Calculated properties

[vdW-DF3-opt1] tetragonal K2NbO3F (space group I4mm): computed band gap = 1.71 eV
[HSE06] Fe3Si (space group Fm-3m), -3.6% uniaxial strain along [110], other dimensions held (remark: doubtful; without LO-TO splitting): top optical phonon = 356 cm⁻¹
[PBEsol] trigonal NaLuPoTe (space group P3m1), superlattice, 3/3 stacking: energy of formation = -1.10 eV per atom
[HSE06] tetragonal SrMo2SiGeC (space group P4mm): volume = 16.7 Å³ per atom